First-principles data

[DFT (r2SCAN)] Pt₂PdNi₂Fe₂ (space group C2/m): elastic stiffness constant C44 = 107 GPa, elastic stiffness constant C55 = 64.1 GPa, elastic stiffness constant C66 = 82.5 GPa, elastic stiffness constant C15 = -30.8 GPa, elastic stiffness constant C25 = -6.7 GPa, elastic stiffness constant C35 = 14.8 GPa
[DFT (r2SCAN)] CrTiB₂ (space group Amm2): elastic stiffness constant C11 = 615 GPa, elastic stiffness constant C12 = 133 GPa, elastic stiffness constant C13 = 76.0 GPa, elastic stiffness constant C22 = 489 GPa, elastic stiffness constant C23 = 140 GPa, elastic stiffness constant C33 = 559 GPa
[r2SCAN+rVV10] C₃₆H₄₂Cr (space group C2): elastic stiffness constant C46 = -2.2 GPa
[DFT (r2SCAN)] Ga₂IrZr₆ (space group P6̄2m): elastic stiffness constant C11 = 187 GPa, elastic stiffness constant C12 = 80.2 GPa, elastic stiffness constant C13 = 84.7 GPa, elastic stiffness constant C33 = 171 GPa, elastic stiffness constant C44 = 59.8 GPa
[r2SCAN+rVV10] C₇H₄N₂O₂Se (space group P2₁): elastic stiffness constant C11 = 15.8 GPa, elastic stiffness constant C12 = 11.1 GPa, elastic stiffness constant C13 = 7.8 GPa, elastic stiffness constant C22 = 26.8 GPa, elastic stiffness constant C23 = 9.6 GPa, elastic stiffness constant C33 = 33.3 GPa
[DFT (r2SCAN)] Ca2Pd2Au3 (space group C2/m): elastic stiffness constant C46 = 0.7 GPa
[r2SCAN+rVV10] Sn₂Sr₂N (space group P2₁/m): elastic stiffness constant C46 = 9.7 GPa
[r2SCAN+U+rVV10] Cr₂ZnF₁₂ (space group P1̄): elastic stiffness constant C11 = 45.2 GPa, elastic stiffness constant C12 = 16.8 GPa, elastic stiffness constant C13 = 14.1 GPa, elastic stiffness constant C22 = 73.7 GPa, elastic stiffness constant C23 = 20.0 GPa, elastic stiffness constant C33 = 43.1 GPa